Simulation summary

We ran r2SCAN-D4//ωB97X-D3(BJ) on the gas-phase ligand exchange SiH2I2 + SiCl(CH3)3 → SiH2ClI + SiI(CH3)3 (remark: not checked against measurements) and found that its enthalpy of the singlet transition state relative to the separated reactants at 298 K is 162.0 kJ mol⁻¹.